4H-SiC, vacancy–nitrogen complex (v(C)–N(C)), lowest formation energy configuration for each q
functional: DD-r2SCAN
remark: not checked against measurements
transition level above valence band (0/-1): 2.32 eV
pressure coefficient of the transition level's height above the valence band (0/-1): 7 meV/GPa
pressure coefficient of the transition level's depth below the conduction band (0/-1): -4 meV/GPa

m-HfO2, nickel at an interstitial site (Ni(i))
functional: hybrid DFT (HSE06)
remark: a lower state may be missing; less sure for a partly filled d or f shell; the host's gap may be too narrow; this method missed its lab check
transition level above valence band (+3/+2): 0.44 eV
transition level below conduction band (+3/+2): 5.25 eV
transition level above valence band (+2/+1): 2.70 eV
transition level below conduction band (+2/+1): 2.99 eV
transition level above valence band (+1/0): 4.55 eV
transition level below conduction band (+1/0): 1.14 eV